1. ScNi<sub>2</sub>Si<sub>2</sub> (#139): DFT (r2SCAN) excess of occupied over unoccupied states in the immediate vicinity of E<sub>F</sub> 25 %, min(DOS just below E<sub>F</sub>, DOS just above E<sub>F</sub>) 0.50 per eV per atom
2. Cr3Si-type Ti<sub>3</sub>Pt: DFT (r2SCAN) excess of occupied over unoccupied states in the immediate vicinity of E<sub>F</sub> -8 %, min(DOS just below E<sub>F</sub>, DOS just above E<sub>F</sub>) 0.73 per eV per atom